First-principles data

* α-cristobalite SiO2(101) with 4.9 single silanols per nm², band of the Mo-O stretch of O bonded to Mo and Si (mixed with the Si-O stretch of O bonded to Mo and Si; one mode per cell) at the reacting site before the step O-MoCl4* + AlMe3 → O-MoMeCl3* + AlMe2Cl (earlier: MoCl5 binds at O-H and loses Cl as HCl), 1.6 nm² cell: rev-vdW-DF2 (remark: not checked against measurements) infrared band strength per cell for out-of-plane polarisation 350 km/mol